* Heusler Co2MnGe: LDA DOS near EF (about ±0.4 eV) 0.536 states/eV per atom, spin polarisation of the electronic states near the Fermi level 23.38 %, maximum site-projected spin moment 2.879 Bohr magnetons; vs experiment: ordered moment = 3.61 μB (for Mn, spin moment, neutron scattering)
* trigonal Cu4Zr3Ge2 (P31m), platinum substituting for copper (Pt_Cu) (9-fold site), 1 out of 12: LAK DOS near EF (about ±0.4 eV) 0.369 states/eV per atom
* orthorhombic Hf3Se (Cmcm), niobium substituting for hafnium (Nb_Hf) (15-fold site), 1 out of 18: r2SCAN DOS near EF (about ±0.4 eV) 0.622 states/eV per atom
* WZn6 (Fm-3m), Ta substituting for W, 1 in 4: PBEsol DOS near EF (about ±0.4 eV) 0.582 states/eV per atom
* TiAl2 (I41/amd), Mn substituting for Al (next to 6 Al and 6 Ti), 6.25% Mn: PBEsol DOS near EF (about ±0.4 eV) 0.542 states/eV per atom, spin polarisation of the electronic states near the Fermi level -6.90 %, total spin moment ms of the cell 1.836 Bohr magnetons, maximum site-projected spin moment 2.261 Bohr magnetons
* triclinic Bi5Sn2Sr4 (P-1), neutral tin vacancy (V_Sn), 33-atom supercell: r2SCAN DOS near EF (about ±0.4 eV) 0.437 states/eV per atom
* trigonal RhZrAs (P31m), neutral arsenic-on-rhodium antisite (As_Rh), 27-atom supercell: r2SCAN (remark: doubtful: the average over energy may be far from the value at the Fermi level itself, and can even change the other way) DOS near EF (about ±0.4 eV) 0.479 states/eV per atom
* SrPt3P (C2/m), K substituting for Sr, 1 in 6: HSE12s (remark: doubtful: the cells may differ in a second way, such as a distortion that only some of them made, so their differences needn't come from the stated change) DOS near EF (about ±0.4 eV) 0.208 states/eV per atom
* tetragonal ordered La4Ge2.5Sn0.5 (I-4), neutral lanthanum vacancy (V_La) (3-fold site), 28-atom supercell: r2SCAN DOS near EF (about ±0.4 eV) 0.629 states/eV per atom
* tetragonal Ga5RuY (P4/mmm), neutral ruthenium-on-yttrium antisite (Ru_Y), 28-atom supercell: r2SCAN DOS near EF (about ±0.4 eV) 0.448 states/eV per atom
* hexagonal Rh3La2Ge (P63/mmc): BEEF-vdW DOS near EF (about ±0.4 eV) 0.681 states/eV per atom
* monoclinic NiPt2La (C2/m): PBEsol DOS near EF (about ±0.4 eV) 0.773 states/eV per atom, spin polarisation of the electronic states near the Fermi level -4.49 %, maximum site-projected spin moment 0.162 Bohr magnetons
* tetragonal MoTa2Si2 (P4/mbm): PBEsol DOS near EF (about ±0.4 eV) 0.590 states/eV per atom
* orthorhombic Ga3Zn4CuLa2 (C222), indium substituting for zinc (In_Zn) (site 3 of 3), 1 out of 12: AM05 DOS near EF (about ±0.4 eV) 0.433 states/eV per atom
* trigonal NiTi3Zr3Sb2 (P31m): PBEsol DOS near EF (about ±0.4 eV) 0.996 states/eV per atom
* orthorhombic ReMoW2S8 (Imm2), neutral molybdenum-on-tungsten antisite (Mo_W), 24-atom supercell: r²SCAN+SOC DOS near EF (about ±0.4 eV) 0.234 states/eV per atom
* D019 Mn3Ge: BEEF-vdW DOS near EF (about ±0.4 eV) 0.979 states/eV per atom, spin polarisation of the electronic states near the Fermi level -19.63 %, maximum site-projected spin moment 3.073 Bohr magnetons; vs experiment: ordered moment = 2.4 μB (D0_19, for Mn, 77 K, composition Mn3.4Ge)
* tetragonal PdYBC (P4/nmm), neutral palladium-on-yttrium antisite (Pd_Y), 32-atom supercell: r2SCAN DOS near EF (about ±0.4 eV) 0.217 states/eV per atom
* tetragonal PtNiNb2Si4 (P-4m2): r2SCAN DOS near EF (about ±0.4 eV) 0.512 states/eV per atom, excess enthalpy over a mechanical mixture of P4/nmm NbNiSi2 and P4/nmm NbPtSi2 -22.66 meV atom⁻¹
* L21 AlCu2Ti, gallium substituting for titanium (Ga_Ti), 25% Ga doping: SCAN DOS near EF (about ±0.4 eV) 0.394 states/eV per atom
* tetragonal In6Ir (P4/mmm), copper substituting for iridium (Cu_Ir), 1 out of 4: r²SCAN+rVV10 DOS near EF (about ±0.4 eV) 0.436 states/eV per atom
* monoclinic TaTi3C (C2/m), neutral tantalum vacancy (V_Ta), 30-atom supercell: r²SCAN+SOC DOS near EF (about ±0.4 eV) 0.922 states/eV per atom
* hexagonal AlZn2Sr4Si5 (P-6m2): HSE06 DOS near EF (about ±0.4 eV) 0.311 states/eV per atom
* hexagonal Al3Ir (P63/mmc), indium substituting for iridium (In_Ir), 25% In doping: r²SCAN+SOC DOS near EF (about ±0.4 eV) 0.198 states/eV per atom